Simulation summary

| Compound | Case | Functional | Remark | ETS relative to the separated reactants [eV] | ETS − EIS, with the adsorbed state as initial state (IS) [eV] | Change in transition-state energy on inhibition, inhibited minus uninhibited, most favourable site on each surface [eV] |
|---|---|---|---|---|---|---|
| clean Cu(111) | reaction Ru(PhEt)(Et-chd) → Ru(Et-chd)* + PhEt* (Ru(PhEt)(Et-chd) = (1-ethyl-1,4-cyclohexadiene)(ethylbenzene)ruthenium) at a full inhibitor layer of 3-hexyne (bound by hexyne → C6H9* + ½ H2; 2.7 per nm²), less one molecule per cell,, cell footprint 1.48 nm² | optB88-vdW//r2SCAN+rVV10 | not checked against measurements; from a constrained structure, not a true saddle; the inhibitors move aside, over an unknown barrier | -0.18 | 1.10 | 0.15 |